First-principles data

α-Al2O3, interstitial H atom (H_i), charge +1
functional: DFT-PBEsol
minimum principal value of the onsite force-constant tensor Φii of the hydrogen atom: 2.9 eV/Å²
on-site force constant of H along the intermediate principal axis: 5.9 eV/Å²
on-site force constant of H along the stiffest direction: 27.1 eV/Å²

zinc-blende AlP in F-43m, interstitial H, charge +1
functional: hybrid DFT (HSE06)
remark: rough, as an atom is too loosely held to be harmonic
minimum principal value of the onsite force-constant tensor Φii of the hydrogen atom: 0.4 eV/Å²
on-site force constant of H along the intermediate principal axis: 0.7 eV/Å²
on-site force constant of H along the stiffest direction: 20.8 eV/Å²

GaInO4Zn in R3m, #160, interstitial H atom (H_i), ordered model, charge +1
functional: DFT-PBEsol
remark: its small supercell probably lowers the symmetry; rough, as an atom is too loosely held to be harmonic
minimum principal value of the onsite force-constant tensor Φii of the hydrogen atom: 1.6 eV/Å²
on-site force constant of H along the intermediate principal axis: 1.7 eV/Å²
on-site force constant of H along the stiffest direction: 43.2 eV/Å²

4H-CSi, interstitial H atom (H_i), 4H polytype, charge +1
functional: DFT (r2SCAN)
remark: rough, as an atom is too loosely held to be harmonic
minimum principal value of the onsite force-constant tensor Φii of the hydrogen atom: 0.9 eV/Å²
on-site force constant of H along the intermediate principal axis: 4.9 eV/Å²
on-site force constant of H along the stiffest direction: 25.1 eV/Å²